When Be_i-B_Ga in wurtzite gallium nitride (charge +2, Cs symmetry, local vibrational mode: the 4th highest of 13, shared by the defect's Be and B) is calculated with r2SCAN meta-GGA, the share of the mode's kinetic energy (on the defect's Be) is 0.32, the share of the mode's kinetic energy (on an N 1.46 Å from the defect's B) is 0.29, the share of the mode's kinetic energy (on the defect's B) is 0.25, the share of the mode's kinetic energy (on an N 1.55 Å from the defect's B) is 0.05, the share of the mode's kinetic energy (on an N 1.56 Å from the defect's B) is 0.03 and the share of the mode's kinetic energy (on an N 1.64 Å from the defect's Be) is 0.03.
We ran r2SCAN meta-GGA on C_Si-B_Si in zinc-blende silicon carbide (3C polytype, charge 0, Cs symmetry, local vibrational mode: the 2nd highest of 6, mostly of atoms other than the defect's C and B, in a phonon gap) and found that its share of the mode's kinetic energy (on a C 1.65 Å from the defect's B, the highest in share of 3 such) is 0.34, its share of the mode's kinetic energy (on a C 1.65 Å from the defect's B, the 2nd highest in share of 3 such) is 0.14, its share of the mode's kinetic energy (on a C 1.68 Å from the defect's C, the higher in share of 2 such) is 0.05, its share of the mode's kinetic energy (on the defect's B) is 0.05, its share of the mode's kinetic energy (on a C 1.68 Å from the defect's C, the lower in share of 2 such) is 0.03 and its share of the mode's kinetic energy (on a C 1.65 Å from the defect's B, the 3rd highest in share of 3 such) is 0.02.
We ran r2SCAN meta-GGA on Be on In's site next to N on P's site in zinc-blende InP in F-43m (charge +2, Cs symmetry, local vibrational mode: the 9th highest of 9 found about its light atoms, in a phonon gap) and found that its share of the mode's kinetic energy (on the defect's N) is 0.45, its share of the mode's kinetic energy (on a P 2.16 Å from the defect's Be, the higher in share of 2 such) is 0.05, its share of the mode's kinetic energy (on a P 2.16 Å from the defect's Be, the lower in share of 2 such) is 0.04, its share of the mode's kinetic energy (on a P 1.62 Å from the defect's N) is 0.04, its share of the mode's kinetic energy (on a nearby In, the higher in share of 2 such) is 0.04 and its share of the mode's kinetic energy (on a nearby In, the lower in share of 2 such) is 0.03.
When H_i-H_i in rhombohedral lanthanum aluminate (charge +2, Ci symmetry, local vibrational mode: the 2nd highest of 5, shared by the defect's H and H) is calculated with r2SCAN meta-GGA, the share of the mode's kinetic energy (on one of the defect's two H) is 0.51, the share of the mode's kinetic energy (on the other of the defect's two H) is 0.44, the share of the mode's kinetic energy (on an O 0.98 Å from the defect's H, the higher in share of 2 such) is 0.03, the share of the mode's kinetic energy (on an O 0.98 Å from the defect's H, the lower in share of 2 such) is 0.03 and the angle of the motion from the c axis (for one of the defect's two H) is 52 degrees.
When N on O's site next to Ti on In's site in bixbyite In2O3 in Ia-3 (charge 0, C1 symmetry, local vibrational mode: the highest of 3, mainly a stretch of Ti-N) is calculated with r2SCAN meta-GGA (remark: the structure may be metastable in r2SCAN), the share of the mode's kinetic energy (on the defect's N) is 0.76, the share of the mode's kinetic energy (on a Ti 1.85 Å from the defect's N) is 0.09, the share of the mode's kinetic energy (on an O 2.73 Å from the defect's N) is 0.03 and the angle of the motion from a ⟨111⟩ direction (for the defect's N) is 15 degrees.